Computed values

When a W substitutional on Hf (WHf) in hafnium oxide [Pca2$_{1}$] (total magnetic moment 0 μB for q = -4 and 1 μB for q = -5) is calculated with DD-r2SCAN + one-dimensional multiphonon theory with HSE06 coupling (remark: one charge is never the lowest (negative U); an unsure charge correction; the repulsion is overstated; such values missed their lab check badly, and real capture can be far faster), the direct multiphonon capture cross-section at 300 K (electron capture at charge -4) is 9.2e-22 cm².